DFT results

## PoSe₂ (C2/m)
DFT (LDA) results
remark: doubtful
m_h* (harmonic average over directions): 0.248 m_e

## C₆H₈Br₂N₂Ni (P2/c)
rVV10 results
remark: doubtful
m_h* (harmonic average over directions): 2.655 m_e

## BeO (P42/mnm)
DFT (LDA) results
m_h* (harmonic average over directions): 1.178 m_e

## SnHgTl₂S₄ (C2)
DFT-PBEsol results
m_h* (harmonic average over directions): 0.509 m_e

## LaCN₂Cl (P2₁/m), (001) biaxial strain, ε = -1.2%
vdW-DF results
remark: doubtful
m_h* (harmonic average over directions): 2.658 m_e

## HgMg₃TeSe₃ (Ima2)
PBEsol+D3(BJ) results
m_h* (harmonic average over directions): 0.421 m_e

## spinel MoLi₂O₄
DFT (LDA) results
remark: doubtful
m_h* (harmonic average over directions): 1.847 m_e

## CBrAs (R3m)
GLLB-SC results
m_h* (harmonic average over directions): 1.518 m_e

## ZnNa₂SiTe₄ (I4̄)
DFT-r2SCAN results
m_h* (harmonic average over directions): 0.455 m_e

## C₄H₁₂CuN₂O₄ (P2₁/c)
PBEsol+U+SOC results
remark: doubtful
m_h* (harmonic average over directions): 4.665 m_e

## V₂Sr₃O₈ (R3̄m), (0001) biaxial strain, ε = +1.5%
DFT-r2SCAN results
remark: doubtful
m_h* (harmonic average over directions): 2.221 m_e

## HgZn6S7 (R3m)
DFT-r2SCAN results
m_h* (harmonic average over directions): 0.600 m_e

## C7H10O5 (P21), at 6 GPa
rVV10 results
remark: doubtful
m_h* (harmonic average over directions): 5.978 m_e

## Cd2Pb4Se3S3 (P1)
DFT-PBEsol results
remark: doubtful
m_h* (harmonic average over directions): 0.274 m_e

## SnSc₂CdO₆ (R3)
DFT (LDA) results
m_h* (harmonic average over directions): 1.602 m_e

## GaAlN₂ (P3̄m1)
DFT-r2SCAN results
m_h* (harmonic average over directions): 0.782 m_e
median energy of optical transitions: 8.851 eV